When a surface W atom (bonded to H and 10 W, and to C of the adsorbate; level with the adsorbate-free surface's top heavy atom; one of 2 alike) beside reacted SiMe2(NMe2)2 (split into C5H15N2Si (on W) and CH3 (on W)) on pristine tungsten (110) substrate (surface coverage 0.88 nm⁻²) is calculated with r2SCAN+rVV10 (remark: other products may be lower), the bond length W-H is 2.20 Å, the shortest bond length W-W is 2.70 Å, the longest bond length W-W is 3.16 Å and the bond length W-C (to the adsorbate) is 2.42 Å.